Computed values

When the etch step (*Si)2(*SiCl)SiCl + Cl(g) → (*Si)2SiCl2 + *SiCl• (Cl• breaking the Si-Si dimer bond; biaxially strained by -2%) on silicon (100)-(2×1) with a single chlorine on each dimer atom (surface area of 1.14 nm² per cell) is calculated with r²SCAN+rVV10 (remark: without the halogen atom's spin-orbit coupling), the zero-point correction to the adsorption energy before reaction is 0.01 eV and the zero-point correction to the reaction energy (from the separated reactants to the product) is 0.03 eV.